Computed values

monoclinic InGaSe2 (space group C2/m), nanosheet, number of layers: 2 by PBEsol+D3 -> E_vac − E_CBM 4.19 eV
PtAuAgZn (space group P4mm), Mn substituting for Pt, 1 in 8 by r²SCAN+rVV10 -> ΔE_sub 0.23 eV
CaRuBN (space group P4/nmm), O substituting for N, 1 in 8 by r²SCAN -> density of states N(E) averaged over approximately EF ± 0.4 eV 0.454 states/eV per atom
Sr3CaIrO6 (space group R-3c), N substituting for O, 1 in 24 by vdW-DF-cx (remark: doubtful: the moment doesn't fit the electron count, so bands are partly filled on this k-mesh) -> net spin magnetic moment per cell 4.779 μ_B, highest spin moment of any atom 0.773 μ_B
Ta7NbN8 (space group C2), P substituting for N (site 4 of 4), 1 in 24 by SG4 -> calculated HOMO-LUMO gap 0.000 eV
trigonal Mg3CuAl3Ge2 (space group P31m) by PBEsol -> density of states N(E) averaged over approximately EF ± 0.4 eV 0.276 states/eV per atom
tetragonal EuCuGa3 (space group I4mm) by PBEsol+SOC (remark: not the ground state) -> density of states N(E) averaged over approximately EF ± 0.4 eV 1.250 states/eV per atom, highest spin moment of any atom 6.421 μ_B, largest magnitude of the atomic orbital moment μL 0.494 μ_B
MnCoZn2 (space group I4/mmm), (100) surface, 3.6 Å film by LDA -> magnetic moment 1.20 μB/atom